DFT results

Ti2WTaC4 (C2/m, No. 12)
functional: PET-OMat-S (machine-learned potential)
bulk modulus B0: 288 GPa

Mg4HgS5 (I-4, No. 82)
functional: PBEsol
volume: 23 Å3/atom

PtGeNiSi3 (Pm, No. 6)
functional: r²SCAN
average Ge-site bond length (first coordination sphere): 2.796 angstrom

CuNi2Pt4Co (P4mm, No. 99)
functional: PET-OMat-S (machine-learned potential)
remark: without LO-TO splitting
maximum zone-center phonon frequency (no LO-TO splitting): 235 cm⁻¹

Pd12Mn3Mo (P4/mmm, No. 123)
functional: PBEsol
density of states within about 0.4 eV of the Fermi energy: 0.849 states/eV per atom
spin polarization near the Fermi level: 17.54 %
highest spin magnetic moment among all atomic sites: 3.885 μ_B

Zn2CuCaSe4 (I-42m, No. 121), -1.2% uniaxial strain parallel to [110]
functional: r²SCAN
strain energy Es: 0.192 meV atom⁻¹
uniaxial stress (+ tensile, − compressive): -0.252 GPa

NbCs3O4 (Imm2, No. 44)
functional: vdW-DF3-opt2
calculated minimum vertical band gap: 3.219 eV

Tl5Ag (I4/mcm, No. 140)
functional: HSE12s
remark: without LO-TO splitting
maximum zone-center phonon frequency (no LO-TO splitting): 93 cm⁻¹